Formula  Space group  System  Theory  Result
Zr15N16  P-1  -  r2SCAN  shear modulus 155 GPa; Young's modulus 385 GPa
Ba5Ru2O9Cl2  P63/mmc  (0001) surface  r²SCAN+rVV10  surface energy 0.25 J/m²
PtIn  P63/mmc  (10-10) surface, slab: large  r2SCAN  adsorption energy of O by r2SCAN 2.25 eV; adsorption energy of OH by r2SCAN 0.29 eV; adsorption energy of O less that of OH by r2SCAN 1.96 eV
Hf12GaC9Bi6  P-31m  -  r2SCAN  volume 18.5 Å³ per atom